Computed values

* Y2O2Te (I4/mmm), +0.8% uniaxial strain along [100]: LDA calculated lowest direct bandgap 2.145 eV
* InGa3As3N (Pm): HSE06 V/N 20.7 Å³/atom
* O₂Sr (C2/c, no. 15), under biaxial strain of -2.25% in the (001) plane, other dimensions fixed: mTASK calculated lowest direct bandgap 5.297 eV
* CLa₂Se (P6₃/mmc, no. 194): PET-OMAD-S (machine-learned potential) K_0 81 GPa
* NaRbS₂Zn (C2/c, no. 15), applied [010]–[100] shear of +3.6%: r²SCAN (remark: without LO-TO splitting) ω_max(Γ) 331 cm^-1
* TiCo2Ni (P4/mmm): LDA DOS within ~0.2 eV of E_F 0.975 states/eV per atom, average Fermi velocity 2.346 10⁵ m/s, degree of spin polarisation around E_F -51.10 %, max. atomic spin moment m_s 0.854 μ_B
* Cl₆NbRb (R3̄, no. 148), at 8 gigapascals: GGA-PBEsol calculated E_g 1.79 eV
* Al3B2As5 (Imm2): GGA-PBEsol (remark: without LO-TO splitting) ω_max(Γ) 595 cm^-1
* IrMo₃ (Pm3̄n, no. 223), -1% uniaxial strain parallel to [111]: HSE06 (remark: without LO-TO splitting) ω_max(Γ) 219 cm^-1
* BaFNaSe (P4/nmm, no. 129): DD-PBE0 calculated lowest direct bandgap 4.574 eV
* Mg2Ni4As3P (Amm2): r²SCAN V/N 14.8 Å³/atom
* GaInPSb (R3m, no. 160), +2.4% uniaxial strain parallel to [0001]: GGA-PBEsol V/N 27.4 Å³/atom